Compound, Symmetry, Theory, Result
AlLaO6Te, "P-31c, #163", r2SCAN shifted to the HSE06 gap, zero-frequency electronic refractive index 1.83; electronic part of the relative permittivity (ε_el) 3.37; refractive index n (λ = 589 nm) 1.86; double refraction at long wavelengths 0.007; birefringence at a wavelength of 589 nm 0.008; Abbe value 50
Cu4IrLa, "Cmmm, #65", r2SCAN, electric field gradient V_zz at La -9.85 ×10²¹ V/m²; asymmetry parameter of the electric field gradient at La 0.47; magnitude of e²qQ/h at the La site 49.1 MHz; highest pure quadrupole resonance frequency of lanthanum 10.3 MHz